First-principles data

Q: What does r²SCAN give for Mo (space group Im$\bar{3}$m) (under a constant hydrostatic pressure of 4 GPa, in tension along [100], other stresses relaxed, stress and strain counted from the hydrostatic state)?
A: The shortest interatomic distance d(Mo–Mo) at the highest stress for pairs that were neighbours before straining is 2.78 Å and the d$_{max}$(Mo–Mo) at peak stress over the neighbour pairs of the undeformed lattice is 3.53 Å.

Q: What does PBEsol on HSE06 geometries give for a Si dangling bond (backed by three O) (charge +1; 3.4 Å into the amorphous SiO2 from the interface; nearest its centre are Si at 0.0 Å, O at 1.6 Å and O at 1.6 Å) in a stack of model 4 of the SiO$_{2}$/Si(001) interface (remark: atoms' shifts narrowly missed their lab check; one small model of the interface)?
A: The initial-state contribution to the defect-induced O 1s binding-energy shift ΔE$_{B}$ of an individual atom 3.7 Å from the defect center (algebraically lower of 2 distinct shifts at that distance) is 1.18 eV, the initial-state O 1s BE shift due to the defect for the atom with the higher of 2 distinct values 3.7 Å from its center is 1.39 eV, the change in initial-state O 1s binding energy caused by the defect at one atom 3.9 Å from its centre is 1.12 eV, the initial-state contribution to the defect-induced O 1s binding-energy shift ΔE$_{B}$ of an individual atom 4.0 Å from the defect center (algebraically lower of 2 distinct shifts at that distance) is 0.49 eV and the initial-state O 1s BE shift due to the defect for the atom with the higher of 2 distinct values 4.0 Å from its center is 0.77 eV.

Q: What does LDA on r2SCAN geometries give for the antiphase domain boundary on (110) in CdTe (space group F$\bar{4}$3m) (after sliding sideways from the ideal structure, with 2×10²⁰ free electrons per cm³) (remark: not checked against measurements)?
A: The fault energy per unit area is 892 mJ/m².

Q: What does r2SCAN+rVV10//rev-vdW-DF2 give for the dissociation of adsorbed CH$_{2}$C into adsorbed CHC and H on the Al/Rh-terminated RhAl(110) surface (remark: the same calculation in rev-vdW-DF2 missed its lab check)?
A: The forward activation barrier from the adsorbed reactant is 0.86 eV.